{"compound": "MgZr3N", "space_group": "No. 47", "system": "uniaxial strain ∥ [100]: -3.6%, transverse dimensions constant", "method": "hybrid DFT (HSE06)", "average DOS within approximately ±0.2 eV of the Fermi level [states/eV per atom]": 0.422, "strain energy [meV/atom]": 18.76, "uniaxial tensile stress (negative in compression) [GPa]": -9.033}
{"compound": "LaSc2Ga3", "space_group": "No. 123", "system": "(001)-plane biaxial strain: +1.6%", "method": "hybrid DFT (HSE06)", "average DOS within approximately ±0.2 eV of the Fermi level [states/eV per atom]": 0.380, "strain energy [meV/atom]": 3.964, "mean biaxial stress (tension positive) [GPa]": 1.688}
{"compound": "Mo2IrSi3", "space_group": "No. 123", "system": "biaxially strained by +3% in the (110) plane, cell otherwise fixed", "method": "HSE03", "average DOS within approximately ±0.2 eV of the Fermi level [states/eV per atom]": 0.583, "strain energy [meV/atom]": 36.93, "mean biaxial stress (tension positive) [GPa]": 13.67}
{"compound": "Ti6InSn", "space_group": "No. 187", "method": "r2SCAN+SOC", "average DOS within approximately ±0.2 eV of the Fermi level [states/eV per atom]": 0.819}